Relaxed structures from a DFT study of these cases:
- solid La(C17H29)2(BH4) (C17H29 has SMILES CC(C)(C)c1cc(C(C)(C)C)[c-](C(C)(C)C)c1); molecular crystal, hypothetical packing copied from the Dy analogue
- gaseous La(C17H29)2(BH4) (C17H29 has SMILES CC(C)(C)c1cc(C(C)(C)C)[c-](C(C)(C)C)c1); hypothetical packing copied from the Dy analogue

They can include metastable forms, forms that only their symmetry keeps from distorting, and reference structures, such as a clean host or a free molecule. Many lattices were held, and may come from another functional.

The crystal (La(C17H29)2(BH4)), relaxed in rev-vdW-DF2 with the lattice free:
{"group": "C2/c", "cell": {"a": 10.421, "b": 15.968, "c": 20.341, "beta": 103.68}, "sites": [["B", "4e", 0, 0.0213, 0.25], ["C", "8f", 0.0218, 0.1966, 0.6192], ["C", "8f", 0.0436, 0.2659, 0.8603], ["C", "8f", 0.0694, 0.1295, 0.8905], ["C", "8f", 0.0762, 0.3611, 0.047], ["C", "8f", 0.1122, 0.2147, 0.1808], ["C", "8f", 0.1292, 0.4274, 0.1636], ["C", "8f", 0.1625, 0.1924, 0.6102], ["C", "8f", 0.1642, 0.1518, 0.5418], ["C", "8f", 0.175, 0.1428, 0.0832], ["C", "8f", 0.1759, 0.2435, 0.8582], ["C", "8f", 0.1852, 0.4016, 0.1027], ["C", "8f", 0.193, 0.1563, 0.8788], ["C", "8f", 0.1966, 0.3805, 0.7988], ["C", "8f", 0.2216, 0.4846, 0.0726], ["C", "8f", 0.2228, 0.2804, 0.6129], ["C", "8f", 0.2289, 0.1867, 0.152], ["C", "8f", 0.2461, 0.138, 0.6668], ["H", "8f", 0.0018, 0.3285, 0.8504], ["H", "8f", 0.0054, 0.4062, 0.4697], ["H", "8f", 0.0343, 0.3042, 0.0639], ["H", "8f", 0.0422, 0.4683, 0.146], ["H", "8f", 0.0487, 0.2607, 0.1487], ["H", "8f", 0.0491, 0.0666, 0.9061], ["H", "8f", 0.0508, 0.16, 0.1855], ["H", "8f", 0.0665, 0.0628, 0.2957], ["H", "8f", 0.0751, 0.0245, 0.7262], ["H", "8f", 0.0981, 0.3741, 0.19], ["H", "8f", 0.1031, 0.0937, 0.0882], ["H", "8f", 0.1075, 0.1897, 0.4995], ["H", "8f", 0.1146, 0.344, 0.0027], ["H", "8f", 0.1211, 0.0884, 0.5375], ["H", "8f", 0.122, 0.414, 0.8191], ["H", "8f", 0.1263, 0.1868, 0.0434], ["H", "8f", 0.1325, 0.4758, 0.5595], ["H", "8f", 0.1457, 0.2415, 0.2319], ["H", "8f", 0.1463, 0.353, 0.7497], ["H", "8f", 0.1489, 0.3629, 0.3352], ["H", "8f", 0.1632, 0.3208, 0.5734], ["H", "8f", 0.1766, 0.2228, 0.3954], ["H", "8f", 0.2025, 0.0197, 0.3909], ["H", "8f", 0.2031, 0.4639, 0.2003], ["H", "8f", 0.2106, 0.0727, 0.6636], ["H", "8f", 0.2302, 0.3111, 0.6621], ["H", "8f", 0.2324, 0.0728, 0.211], ["H", "8f", 0.2334, 0.3534, 0.464], ["H", "8f", 0.2435, 0.3871, 0.9341], ["H", "8f", 0.2437, 0.0256, 0.9738], ["H", "8f", 0.2458, 0.1631, 0.7176], ["La", "4e", 0, 0.157, 0.75]]}

A free molecule (1 B, 34 C, 62 H and 1 La atoms), relaxed in rev-vdW-DF2:
98
pbc="F F F"
H 0.559 -3.002 -2.348
H -0.05 -2.674 -3.989
H -0.662 -4.075 -3.066
H -3.011 -3.355 -3.392
H -3.564 -1.732 -2.912
H -2.495 -1.92 -4.324
H -2.672 -2.102 -0.571
H -0.949 -2.582 -0.321
H -2.099 -3.731 -0.992
H 2.902 2.325 0.826
H 3.577 2.042 2.451
H 2.945 3.652 2.007
H 1.466 3.69 3.99
H 0.286 2.396 4.302
H 2.025 2.074 4.51
H -0.698 2.679 1.98
H 0.378 2.638 0.528
H 0.436 4.003 1.635
H 1.616 1.01 -4.532
H 2.555 2.529 -4.45
H 0.777 2.575 -4.585
H 3.675 1.837 -2.302
H 2.889 0.269 -2.542
H 2.725 1.109 -0.982
H 0.875 4.117 -2.452
H 2.624 3.862 -2.388
H 1.632 3.491 -0.966
H -3.751 2.269 -1.279
H -3.789 2.173 -3.066
H -3.93 3.746 -2.253
H -2.096 4.922 -1.3
H -0.517 4.169 -1.004
H -1.964 3.573 -0.153
H -1.828 2.937 -4.44
H -0.562 3.958 -3.719
H -2.242 4.529 -3.747
H 3.828 -2.172 2.332
H 3.866 -3.875 1.791
H 2.778 -3.374 3.113
H 3.375 -3.255 -0.6
H 3.591 -1.582 -0.061
H 2.131 -2.035 -0.976
H 0.814 -4.452 1.662
H 2.048 -4.814 0.449
H 0.607 -3.895 -0.015
H -2.215 -1.036 3.951
H -0.927 -1.254 5.175
H -2.145 -2.524 4.919
H -2.198 -3.952 3.004
H -1.097 -3.763 1.623
H -2.328 -2.517 1.968
H 0.91 -2.923 4.825
H 0.837 -4.112 3.507
H -0.415 -4.116 4.763
H 1.17 -0.77 -2.42
H -2.998 0.346 -2.164
H 2.681 -0.005 0.819
H -0.521 0.362 3.699
H -2.42 0.241 2.144
H -4.261 0.955 1.664
H -2.581 1.661 0.751
H -3.195 -0.169 0.341
C -0.338 -3.025 -2.986
C -2.709 -2.298 -3.312
C -1.822 -2.663 -0.999
C 2.785 2.568 1.893
C 1.285 2.607 3.893
C 0.316 2.906 1.604
C 1.62 2.036 -4.133
C 2.769 1.255 -2.071
C 1.653 3.45 -2.065
C -3.433 2.764 -2.209
C -1.586 3.962 -1.111
C -1.606 3.637 -3.619
C 3.21 -3.065 2.151
C 2.843 -2.374 -0.208
C 1.339 -4.043 0.793
C -1.531 -1.765 4.409
C -1.611 -3.22 2.424
C 0.229 -3.464 4.149
C -1.471 -2.162 -2.41
C 1.397 2.177 2.421
C 1.525 2.011 -2.587
C -1.904 2.978 -2.255
C 2.116 -2.753 1.101
C -0.643 -2.467 3.358
C 0.265 -0.182 -2.295
C -1.915 0.408 -2.201
C 1.828 -0.24 1.448
C 0.176 -0.059 2.981
C -1.047 -0.704 -2.319
C 1.166 0.679 2.293
C 0.234 1.249 -2.217
C -1.169 1.624 -2.156
C 1.293 -1.559 1.63
C 0.232 -1.437 2.616
B -3.161 0.677 1.254
La -0.734 0.121 0.322
